Computed values

According to PBE0, Cs2As3 (space group No. 69) has a computed band gap of 1.65 eV.
According to MACE-MPA-0 (machine-learned potential), Rh5SiGe2 (space group No. 26) has a shear modulus (Hill average) of 73.32 GPa, a Young's modulus (Hill average) of 195.8 GPa, a highest zone-centre vibration of the computed cell of 324.3 cm⁻¹, an energy of mixing from Rh5Si3 and Rh5Ge3 in the Pbam structure of 10.23 meV/atom, a Poisson's ratio (Hill average) of 0.335 and a longitudinal speed of sound in a polycrystal of 5.405 km/s.
According to rVV10, an atomically thin sheet of bismuth diselenide (space group No. 12) (1L) has an electron affinity of 4.43 eV.
According to BEEF-vdW, A15 V3Pd has a density of states within about 0.4 eV of the Fermi level of 1.376 states/eV per atom.
According to HISS, Cs2PdSe2 (space group No. 55) has a shear modulus (Hill average) of 10.71 GPa, a Young's modulus (Hill average) of 28.55 GPa, a highest zone-centre vibration of the computed cell of 243.5 cm⁻¹, a Poisson's ratio (Hill average) of 0.333, a longitudinal speed of sound in a polycrystal of 2.813 km/s and a transverse speed of sound in a polycrystal of 1.407 km/s.
According to PBEsol+SOC, a neutral Pr vacancy in PrCu2Ge2 (space group I4/mmm) (25-atom cell) has a density of states within about 0.4 eV of the Fermi level of 1.230 states/eV per atom, a net spin moment of the cell of 8.263 μB, a largest spin moment on one atom of 1.874 μB and a largest orbital moment on one atom, in size of 1.555 μB.
At the GAM level, a (10-10)-oriented La2PtAs2 surface (space group No. 194) (7.5 Å thick film) shows a work function of 3.02 eV.
According to AM05, a neutral In-on-As antisite (site 3 of 5) in In4GaAs5 (space group Cm) (30-atom cell, from the pure elements) (remark: doubtful: it includes the strain energy of another functional's geometry) has a formation energy of 2.09 eV.
At the r²SCAN+rVV10 level, S replacing N (site 2 of 3) in Hf3Zr4N7 (space group No. 146) (substituted fraction x = 1/14) shows a density of states within about 0.4 eV of the Fermi level of 0.328 states/eV per atom.
According to OFR2, Ir replacing Si in 1T-silicon ditelluride (space group No. 164) (substituted fraction x = 1/9) has a density of states within about 0.4 eV of the Fermi level of 0.407 states/eV per atom.
According to PET-OMat-S (machine-learned potential), IrNi4 (space group No. 87) has a bulk modulus of 221 GPa.
According to rev-vdW-DF2, a neutral W-site vacancy in WTiSiGe3 (space group No. 5) (pure-element reservoirs, 36-atom supercell) (remark: doubtful: it includes the strain energy of another functional's geometry) has a formation energy of 0.73 eV.
According to DFT (PBEsol), Ca2YLu3O8 (space group No. 8) has a formation energy of -3.44 eV per atom.
At the rVV10+SOC level, the (110) surface of TiAuAl (space group I4mm) (8.3 Å film) shows a density of states within about 0.2 eV of the Fermi level of 0.933 states/eV per atom.
According to DFT (PBEsol), N replacing P (site 1 of 2) in ordered Ga0.6Al0.4P0.4As0.6 (space group No. 8) (substituted fraction x = 1/6) has a computed widest gap near the Fermi level of 0.861 eV and a computed gap between filled and empty levels of 0.861 eV.
According to DFT (r2SCAN), Li replacing Si (site 2 of 3) in HP2-silicon(IV) sulfide (substituted fraction x = 1/12) has a substitution energy of 1.73 eV.
At the DFT (r2SCAN) level, a neutral Al-site vacancy (site 4 of 4) in Ni3Al8 (space group No. 12) (33 atoms/cell) shows a density of states within about 0.4 eV of the Fermi level of 0.441 states/eV per atom.
At the PET-OMAD-S+D3(BJ) (machine-learned potential) level, diindium pentatelluride (space group No. 12) shows a bulk modulus of 33 GPa.
At the DFT (PBEsol) level, Sn4Ge3Si5 (space group No. 25) shows a density of states within about 0.4 eV of the Fermi level of 0.124 states/eV per atom.
At the PBEsol+DMFT level, MoVW2Se8 (space group P2) shows a largest lasting moment of a d shell in the paramagnet of 0.372 μB, a largest instantaneous moment of a d shell of 1.847 μB and a mass enhancement of the quasiparticles of 1.166.
According to DFT (PBEsol), a (101)-oriented scheelite hafnium germanate surface (4.4 Å thick film) has an electron affinity of 3.53 eV.
According to DFT (PBEsol), a (110)-oriented Ru2AuAl3 surface (space group No. 123) (8.7 Å thick film) has a density of states within about 0.2 eV of the Fermi level of 0.452 states/eV per atom.
According to r²SCAN+D3(BJ), neutral Al on the As site in AlAsSe3 (space group No. 12) (30 atoms/cell) has a mean outward shift of the defect site's first shell of neighbours of 0.226 Å and a largest shift of a host atom of 0.292 Å.
At the OFR2 level, a neutral Pd vacancy (site 1 of 4) in MgFe2Pd9 (space group P4/mmm) (48-atom cell) shows a density of states within about 0.4 eV of the Fermi level of 0.829 states/eV per atom, a spin polarisation near the Fermi level of -26.32 %, a net spin moment of the cell of 33.76 μB and a largest spin moment on one atom of 3.296 μB.
According to r²SCAN+rVV10, Ba3FeSn2O9 (space group No. 164) (remark: doubtful: it includes the strain energy of another functional's geometry) has a formation energy of -2.44 eV per atom.
At the EV93 level, NiCu4Al2 (space group R3m) shows a density of states within about 0.2 eV of the Fermi level of 0.396 states/eV per atom.
According to HSE06+D3(BJ), neutral Te on the Ga site in digallium pentatelluride (space group No. 12) (35-atom cell, Te-rich growth conditions) (remark: doubtful: it includes the strain energy of another functional's geometry) has a formation energy of 1.31 eV.
According to MACE-MPA-0 (machine-learned potential), Na3LiH12Si8O24 (space group P1) has a volume of 11.1 Å³ per atom.
At the DFT (PBEsol) level, the (110) surface of CrMnIrSi (space group F-43m) (4.1 Å film) shows a mean distance to the nearest neighbour of 2.487 Å, a distance between the film's outermost nuclei of 2.912 Å and a shortest distance between two atoms of 2.437 Å.
At the hybrid DFT (HSE06) level, W replacing Zr in ZrRhZnIn (space group No. 216) (substituted fraction x = 1/8) shows a density of states within about 0.4 eV of the Fermi level of 0.185 states/eV per atom.
At the hybrid DFT (HSE06) level, a neutral P vacancy (next to 2 Al and 2 In) in In2Al2N3P (space group Pm) (32-atom cell, from the pure elements) (remark: doubtful: it includes the strain energy of another functional's geometry) shows a formation energy of 1.04 eV.
At the DFT (PBEsol) level, Ti3V2Mo (space group No. 65) (remark: not the ground state; doubtful) shows a volume of 14.9 Å³ per atom.